First-principles data

With DFT-HSE06, we obtain for a regular C-C bond with added NH near the interface of SiO2 on the polar faces of 4H-SiC (model 4) (in the 4H-SiC, 1.1 Å away from interface 1 with SiO2, Si face (0001)) (remark: one site in one model; shallow levels aren't counted; a lower structure may be missing; the defect moves or rebonds away from this site; its depth differs with its charge) a thermodynamically stable charge state with E_F at the 4H-SiC valence band maximum of 1 e and a q at E_F = E_CBM (4H-SiC) of 0.00 e.